Calculated properties

Crystal	System	Method	Remark	Result
Zn_6 on F-terminated TiN(111), F filling every site of the next N layer	unreacted with the surface	PBEsol	the same calculation in r2SCAN+rVV10 missed its lab check; a larger cell may hold a lower, longer shape; an idealized termination	energy of the heaped or upright form relative to the flat-lying form -0.36 eV
polar o-phase (Pca21) ZrO2 (001) film with 6 layers of metal ions and vacuum on both sides	polar axis c, 1×2 cell, with 2 × (OH⁻ added on the positive face and H⁺ added on the negative face), doped with 1 Mg for Zr and 1 O vacancy per 53 Å² cell, dopants in the outermost cation layer at the polarization's negative face	r2SCAN on r2SCAN+rVV10 geometries	not checked against measurements	Mg solution energy with rocksalt MgO as source and monoclinic ZrO2 as sink -0.069 eV per Mg
reaction Cu(P(CH3)3)(acac)* → Cu(P(CH3)3)* + acac* on Al/Cu-terminated θ-CuAl2(101)	acac: acetylacetonate	harmonic transition-state theory on RPBE//rev-vdW-DF2	no saddle, as the path falls straight to the products	log10(k_1/s⁻¹), forward step, T = 200 °C 10.0; log10(k_1/s⁻¹), forward step, T = 300 °C 10.4; log10(k_1/s⁻¹), forward step, T = 400 °C 10.6; log10 of the reverse rate constant in s⁻¹ at 300 °C, per site at unit coverages -0.4; log10 of the reactive sticking probability at 300 °C -1.2
bimolecular oxidative-addition reaction between NiCl2(g) and CH3CH2I(g) producing Ni(C2H5)Cl2I(g)	-	PBE0-D3(BJ)//ωB97X-D3(BJ)	the same calculation in ωB97M-V missed its lab check on transition metals' reaction enthalpies; spin-contaminated; a ground state's spin is unsure; a species has a lower, rearranged form	ΔH_r(T = 298 K) 74.1 kJ/mol